{"formula": "sphalerite-type cadmium(II) telluride", "case": "Pb(Cd), total magnetic moment 1 μB for q = +1 and 0 μB for q = 0", "xc": "HISS", "remark": "such values missed their lab check", "Eem for electron capture at q = +1 (vertical, if radiative) [eV]": 1.02, "vertical photoionization energy for electron emission from charge state 0 [eV]": 1.49, "vertical photoluminescence energy for hole capture at charge 0 [eV]": 0.36, "vertical photoionisation energy for hole release from charge state +1 [eV]": 0.83}
{"formula": "4H-carborundum", "case": "Si(C)-Mg(Si), on the quasi-cubic site of C and the quasi-cubic site of Si, net spin 1 μB at charge -1 and 0 μB at charge -2", "xc": "DD-r2SCAN", "remark": "the pair isn't bound at some charges; such values missed their lab check", "Eem for electron capture at q = -1 (vertical, if radiative) [eV]": 0.61, "vertical photoionization energy for electron emission from charge state -2 [eV]": 1.29, "vertical photoluminescence energy for hole capture at charge -2 [eV]": 2.22, "vertical photoionisation energy for hole release from charge state -1 [eV]": 2.89}
{"formula": "zinc-blende GaAs", "sg": "F-43m", "case": "As on Ga's site next to a vacancy of Ga, net spin 2 μB at charge +1 and 1 μB at charge 0", "xc": "r2SCAN", "remark": "the same atoms are lower as another defect; the spin is unsure; depends on the cell's size; such energies were too low in their lab check", "Eem for electron capture at q = +1 (vertical, if radiative) [eV]": 0.86, "vertical photoionisation energy for hole release from charge state +1 [eV]": 0.10}
{"formula": "c-elemental silicon", "case": "In(Si)-Ge(Si), total magnetic moment 1 μB for q = 0 and 0 μB for q = -1", "xc": "HSE06", "remark": "such energies were too low in their lab check", "Eem for electron capture at q = 0 (vertical, if radiative) [eV]": 0.83, "vertical photoionisation energy for hole release from charge state 0 [eV]": 0.31}
{"formula": "diamond (carbon)", "case": "Vac(C)-Si(C), total magnetic moment 1 μB for q = -1 and 0 μB for q = -2", "xc": "DD-r2SCAN", "remark": "such values missed their lab check", "Eem for electron capture at q = -1 (vertical, if radiative) [eV]": 3.14, "vertical photoionization energy for electron emission from charge state -2 [eV]": 3.31, "vertical photoluminescence energy for hole capture at charge -2 [eV]": 2.28, "vertical photoionisation energy for hole release from charge state -1 [eV]": 2.45}
{"formula": "monoclinic hafnium(IV) oxide", "sg": "P2₁/c", "case": "Vac(O)-N(O), O sites: CN = 3 to Hf, d_avg = 2.08 Å, and CN = 3 to Hf, d_avg = 2.08 Å, M = 1 μB (q = +2), 0 μB (q = +1), metastable at q = +1", "xc": "HISS", "remark": "one charge is never the lowest (negative U); the host also self-traps holes; such values missed their lab check", "vertical photoluminescence energy for hole capture at charge +1 [eV]": 1.22, "vertical photoionisation energy for hole release from charge state +2 [eV]": 3.83}
{"formula": "β-gallium sesquioxide", "sg": "C2/m", "case": "Vac(O)-Li(Ga), CN(Ga site) = 6 O at 2.00 Å on average, CN(O site) = 3 Ga at 1.87 Å on average, total moment 1 μ_B in the -1 charge state and 0 μ_B in the -2 charge state, using the metastable structure of the -1 charge state", "xc": "HSE06", "remark": "one charge is never the lowest (negative U); such energies were too low in their lab check", "Eem for electron capture at q = -1 (vertical, if radiative) [eV]": 0.21, "vertical photoionization energy for electron emission from charge state -2 [eV]": 2.89}
{"formula": "hafnium zirconate (HfZrO₄)", "sg": "Pc", "case": "Vac(O)-Sc(Hf), O site, 2 Hf + 2 Zr neighbours at a mean 2.19 Å, net moment 1 μB at charge -2 and 0 μB at charge -3, metastable form at charge -3", "xc": "r2SCAN", "remark": "the pair isn't bound at some charges; one charge would lose its carrier to a band; the host also self-traps holes; such energies were too low in their lab check", "vertical photoluminescence energy for hole capture at charge -3 [eV]": 4.08}
{"formula": "sinoite (disilicon dinitride oxide)", "case": "Cu(Si), total magnetic moment 1 μB for q = -2 and 0 μB for q = -3", "xc": "DD-r2SCAN", "remark": "such values missed their lab check", "Eem for electron capture at q = -2 (vertical, if radiative) [eV]": 0.40, "vertical photoionization energy for electron emission from charge state -3 [eV]": 2.01, "vertical photoluminescence energy for hole capture at charge -3 [eV]": 6.04, "vertical photoionisation energy for hole release from charge state -2 [eV]": 7.64}
{"formula": "β-trisilicon tetranitride", "case": "Oᵢ-Oᵢ, M_tot = 0 μ_B at q = 0, M_tot = 1 μ_B at q = -1, metastable state at q = -1", "xc": "DD-r2SCAN", "remark": "a lower electronic state was found; such values missed their lab check", "Eem for electron capture at q = 0 (vertical, if radiative) [eV]": 3.00, "vertical photoionization energy for electron emission from charge state -1 [eV]": 5.80, "vertical photoluminescence energy for hole capture at charge -1 [eV]": 1.15, "vertical photoionisation energy for hole release from charge state 0 [eV]": 3.96}
{"formula": "alpha-Al2O3", "sg": "R-3c", "case": "La on Al's site next to a vacancy of O, net spin 0 μB at charge +2 and 1 μB at charge +1, in a metastable form at charge +2", "xc": "HSE06", "remark": "such energies were too low in their lab check", "Eem for electron capture at q = +2 (vertical, if radiative) [eV]": 2.79, "vertical photoionization energy for electron emission from charge state +1 [eV]": 5.68, "vertical photoluminescence energy for hole capture at charge +1 [eV]": 2.43, "vertical photoionisation energy for hole release from charge state +2 [eV]": 5.32}
{"formula": "m-zirconium(IV) oxide", "case": "Sn(Zr), total magnetic moment 1 μB for q = +1 and 0 μB for q = 0", "xc": "HISS", "remark": "such values missed their lab check", "Eem for electron capture at q = +1 (vertical, if radiative) [eV]": 3.93}
{"formula": "α-quartz SiO2", "sg": "P3221", "case": "C on Si's site next to F on O's site, net spin 0 μB at charge +1 and 1 μB at charge 0, in a metastable form at charge +1", "xc": "HISS", "remark": "it has rearranged away from the named sites; such values missed their lab check", "Eem for electron capture at q = +1 (vertical, if radiative) [eV]": 1.26, "vertical photoionization energy for electron emission from charge state 0 [eV]": 6.03, "vertical photoluminescence energy for hole capture at charge 0 [eV]": 2.94, "vertical photoionisation energy for hole release from charge state +1 [eV]": 7.72}
{"formula": "wurtzite GaN", "sg": "P63mc", "case": "Al on Ga's site next to Li on Ga's site, net spin 3 μB at charge +1 and 2 μB at charge 0", "xc": "r2SCAN", "remark": "the same atoms are lower as another defect; the spin is unsure; one charge would lose its carrier to a band; such energies were too low in their lab check", "Eem for electron capture at q = +1 (vertical, if radiative) [eV]": 2.27, "vertical photoionisation energy for hole release from charge state +1 [eV]": 0.09}
{"formula": "rutile (titanium(IV) oxide)", "case": "Re(Ti), M_tot = 1 μ_B at q = +2, M_tot = 2 μ_B at q = +1, metastable state at q = +1", "xc": "HISS", "remark": "depends on the cell's size; such values missed their lab check", "Eem for electron capture at q = +2 (vertical, if radiative) [eV]": 0.71, "vertical photoionization energy for electron emission from charge state +1 [eV]": 2.67}